Calculated properties

PBE+rVV10L run on In₃AlGa₂Se₆, isolated sheet (remark: doubtful: it includes the strain energy of another functional's geometry) finished: alloy formation energy referenced to the corresponding InGaSe₂ and InAlSe₂ sheets = -3.267 meV atom⁻¹